First-principles data

Hf5Ge3 (I4/mcm) | DFT (r2SCAN) | bulk modulus B 139 GPa
alpha-Hf2O9P2 | r2SCAN+rVV10 | bulk modulus B 90 GPa
VIn3O6 (R-3) | DFT (r2SCAN) | bulk modulus B 176 GPa
Pt2HfCa (P4/mmm) | DFT (r2SCAN) | bulk modulus B 107 GPa
Bi2GaTe (P4/mmm) | r2SCAN+rVV10 | bulk modulus B 50 GPa
Pt2RbTe3 (R-3m) | r2SCAN+rVV10 | bulk modulus B 29 GPa
MoNaN2 (Pbca) | DFT (r2SCAN) | bulk modulus B 56 GPa
Co6InGa5 (P-3m1) | DFT (r2SCAN) | bulk modulus B 170 GPa
CrVO4-type GaPO4 (Cmcm) | r2SCAN+U | bulk modulus B 123 GPa
Au2MgLi3 (C2/m) | DFT (r2SCAN) | bulk modulus B 51 GPa
TaBaSe3 (P63/mmc) | r2SCAN+rVV10 | bulk modulus B 53 GPa
V3B2 (P4/mbm) | DFT (r2SCAN) | bulk modulus B 270 GPa
La3InC (Pm-3m) | DFT (PBEsol) | bulk modulus B 60 GPa
rock-salt YP (Fm-3m) | r2SCAN+rVV10 | bulk modulus B 92 GPa
Pb3Li8 (R-3m) | r2SCAN+rVV10 | bulk modulus B 28 GPa
FeAl2O4 (I41/amd) | r2SCAN+U | bulk modulus B 206 GPa [observed: FeAl2O4 (hercinite, Fd-3m): bulk modulus 210.3 GPa (adiabatic)]
CuCa4 (Cmcm) | DFT (PBEsol) | bulk modulus B 22 GPa
GaCa3N3 (P21/c) | DFT (r2SCAN) | bulk modulus B 91 GPa
SrIr2Sn2 (P4/nmm) | r2SCAN+rVV10 | bulk modulus B 121 GPa
CsCuScS3 (Cmcm) | r2SCAN+rVV10 | bulk modulus B 37 GPa
Ni4Ga3Si (R3) | DFT (r2SCAN) | bulk modulus B 174 GPa
GaCdBO4 (I-4) | DFT (r2SCAN) | bulk modulus B 142 GPa
GdTaO4 (P2/c) | DFT (r2SCAN) | bulk modulus B 159 GPa
PtLu2N2 (I4/mmm) | DFT (r2SCAN) | bulk modulus B 181 GPa